Compound & Space group & Case & Theory & Remark & Result \\
\hline
intermetallic La3Zn2Ga & No. 123 & Ag(Zn) defect, on 1 of 8 sublattice sites & HISS & - & density of states within about 0.4 eV of the Fermi level 0.715 states/eV per atom \\
9R-BaGeO3 & - & - & AM05 & doubtful: it includes the strain energy of another functional's geometry & energy of formation -2.19 eV per atom \\
chalcopyrite BeSiAs2 & - & - & r²SCAN & - & volume 18.9 Å³ per atom \\
intermetallic Mg3AuAg2 & - & (101) film, ~9 Å thick ({310} of the parent cubic lattice), outermost Ag replaced by Cd & PBEsol & - & density of states within about 0.2 eV of the Fermi level 0.398 states/eV per atom \\